Simulation summary

Task: estimate the PET-OMat-S+D3(BJ) (machine-learned potential) result for Sr2TeS (space group P4/mmm).
Answer: energy of mixing from SrS and SrTe in the Fm-3m structure 103.2 meV/atom